rev-vdW-DF2//r2SCAN+rVV10 gives the reaction Hacac → acac* + H* (by O-H scission; Hacac = acetylacetone (enol)) on a-WO₃ with 4.1 OH/nm² (W native oxide model) (1.46 nm² cell) (remark: r2SCAN+rVV10 missed its lab check on barriers; from a constrained structure, not a true saddle; one patch of a glass that a learned potential made) an activation barrier (from the adsorbed state) of 0.65 eV and a transition-state energy (relative to the separated reactants) of -0.27 eV.